Computed values

We ran r2SCAN on HSE06 geometries on an Ag–N defect pair (Ag_{Zn}–N_{O}) in B4 ZnO (charge 0, spin 1, about C1 symmetry, nucleus: Zn with 3 O at 1.95 to 1.98 Å and 1 N at 1.97 Å, 1.97 Å from the atom with the most spin) (remark: the ground state is unsure; the isotropic part lacks core polarization) and found that its isotropic hyperfine coupling constant of ⁶⁷Zn is -14.4 MHz and its ⁶⁷Zn dipolar hyperfine coupling T (A∥ = a_iso + 2T) is 1.57 MHz.